First-principles data

Q: What does r2SCAN+rVV10 give for Zn on the Ag site in Ag1 F1 Ra1 S1 [P4/nmm, #129] (1 in 8)?
A: The substitution energy is 0.69 eV.

Task: estimate the GW (G₀W₀@r2SCAN) result for t-HfO₂.
Answer: calculated electronic band gap 6.33 eV
Experiment gives HfO2 (phase not stated) a band gap of 5.65 eV (300 K).

Q: What does BEEF-vdW give for a (001) film of Zr3Se4 (about 12 Å thick)?
A: The average DOS within approximately ±0.2 eV of the Fermi level is 0.399 states/eV per atom.

Q: What does PBEsol give for Fe1 Mn2(100) [C2/m, #12] (4.3 Å film)?
A: The γ_surf is 3.78 J/m².

Q: What does r2SCAN give for Al3 Cu1 Nb2(101̄0) [P6₃/mmc, #194] (13.3 Å film)?
A: The γ_surf is 2.25 J/m².

Task: estimate the LDA result for As1 Na2 Tl1 [P2₁/m, #11] (remark: doubtful: it includes the strain energy of another functional's geometry).
Answer: formation energy -0.32 eV atom⁻¹

Task: estimate the r2SCAN result for In substituting for Al in Ag4Zn2Al [Cmmm] (1 in 4).
Answer: lattice constant a 6.928 Å, unit-cell edge length b 8.343 Å, lattice parameter c 4.180 Å, ⟨dNN⟩ (dopant site, 12-fold coordination) 2.871 Å and per-atom volume change ΔV/V0 1.759 %

Q: What does PBEsol give for Fe1 P4 Si4 [P1, #1]?
A: The mean atomic volume is 15.6 Å³/atom.

Task: estimate the r2SCAN result for Cu1 Ni3 [P4/mmm, #123].
Answer: lattice constant a 2.474 Å, lattice parameter c 7.000 Å, density ρ 9.284 g/cm³, mean nearest-neighbour distance 2.449 Å and closest atom–atom distance 2.440 Å

Q: What does BEEF-vdW give for Na substituting for Co in PtCoO2 [R-3m] (1 in 7) (remark: doubtful)?
A: The average DOS within approximately ±0.4 eV of the Fermi level is 0.474 states/eV per atom.

Task: estimate the LDA result for Al2 Sr1(112̄0) [P6/mmm, #191] (13.9 Å film).
Answer: electron work function 3.89 eV

Q: What does r2SCAN+D3(BJ) give for a neutral vanadium-on-Te antisite defect in Cu3 S2 Te2 V1 [Cmm2, #35] (32-atom cell, from the pure elements)?
A: The formation energy E_f is 4.22 eV.

Task: estimate the vdW-DF-cx result for Hf substituting for Zr (14-fold site) in MgZr6N [P-1] (1 in 18).
Answer: average DOS within approximately ±0.4 eV of the Fermi level 0.978 states/eV per atom

Q: What does r2SCAN give for MoRu6 [C2/m]?
A: The mean atomic volume is 13.8 Å³/atom.

Task: estimate the r2SCAN result for a neutral H interstitial in tetragonal SrTiO₃ (40-atom cell) (remark: doubtful).
Answer: M_tot per cell 0.487 μ_B and maximum site-projected spin moment 0.067 μ_B

Task: estimate the r2SCAN result for Cr1 Nb1 Si1(101̄0) [P6̄2m, #189] (11.4 Å film) (remark: doubtful).
Answer: γ_surf 2.60 J/m²

Q: What does AM05 give for Cd2 S4 Se1 Zn3(100) [I4̄m2, #119] (3.9 Å film)?
A: The calculated electronic band gap is 2.65 eV.

Task: estimate the r2SCAN result for the (001) surface of VSiO3 [C2/c] (7.4 Å film) (remark: not the ground state).
Answer: maximum site-projected spin moment 2.279 μ_B

Q: What does vdW-DF2 give for Ni1 O6 Y2 Zn1(112̄0) [R3̄, #148] (5.4 Å film)?
A: The CBM depth below vacuum is 6.03 eV.

Q: What does PET-OMat-S (machine-learned potential) give for a neutral vacancy on the Rb sublattice (12-fold site) in Cr1 H6 Rb3 [Fm3̄m, #225] (40-atom cell, from the pure elements)?
A: The formation energy E_f is 1.20 eV.

Q: What does MS0 give for Hg substituting for Au in Hf4Pt3Au [Pm] (1 in 4)?
A: The average DOS within approximately ±0.4 eV of the Fermi level is 0.601 states/eV per atom.

Task: estimate the BEEF-vdW result for Bi substituting for Te in InGeTe3 [P-31m] (5.56% Bi).
Answer: calculated HOMO-LUMO energy gap ΔEHL 0.000 eV

Q: What does PET-OMAD-S (machine-learned potential) give for Al on the Pt site in Cu1 Ga2 Pt1 Y1 [P4/nmm, #129] (1 in 6)?
A: The substitution energy is 1.41 eV.

Q: What does PET-OMat-S (machine-learned potential) give for Rh1 Zn4 Zr5 [P4/mmm, #123]?
A: The K0 is 112 GPa.

Q: What does PBEsol give for As1 Hf1 Sb1 Zr1(112̄0) [P6̄m2, #187] (5.8 Å film)?
A: The γ_surf is 1.60 J/m².

Task: estimate the PBEsol+SOC result for vanadium on the Hf site in Ba3 Hf2 O7 [I4/mmm, #139] (1 in 4).
Answer: maximum site-projected spin moment 0.925 μ_B and magnitude of the largest atomic orbital magnetic moment 0.035 μ_B

Task: estimate the N12 result for the (110) surface of InGaNAs [Pmc21] (9.9 Å film) (remark: doubtful: it includes the strain energy of another functional's geometry).
Answer: γ_surf 0.53 J/m²

Q: What does HSE06 give for Al1 B1 In1 P3(010) [Imm2, #44] (5.5 Å film)?
A: The calculated electronic band gap is 0.00 eV.

Task: estimate the WC result for Al3 Rh1 Ru2(110) [P4/mmm, #123] (6.3 Å film).
Answer: electron work function 4.72 eV

Q: What does r2SCAN+SOC give for Ag7 Pd2(0001) [P3̄1m, #162] (6.9 Å film)?
A: The electron work function is 4.56 eV.

Task: estimate the r2SCAN result for Zr substituting for Ti in Nb3TiC2Ge2 [P3m1] (1 in 4).
Answer: lattice constant a 3.215 Å, lattice parameter c 12.78 Å, ⟨dNN⟩ (dopant site, 3-fold coordination) 2.271 Å and per-atom volume change ΔV/V0 1.390 %

Task: estimate the PBEsol result for C1 Ti1 V1 [I4₁md, #109].
Answer: calculated electronic band gap 0.00 eV